rev-vdW-DF2//r2SCAN+rVV10 run on NH3 adsorbed on bare diamond(100), with symmetric dimers (2×1), coverage 0.99 per nm², intact (remark: the same calculation in r2SCAN+rVV10 missed its lab check) finished: electronic adsorption energy ΔE_ads, exothermic negative = -0.92 eV
ωB97M-V//ωB97X-D3(BJ) run on GeH3⁺ + SiH3 + 2e⁻ channel in electron ionization of gas-phase GeH3(SiH3) (remark: not checked against measurements) finished: thermodynamic threshold energy at 0 K = 11.00 eV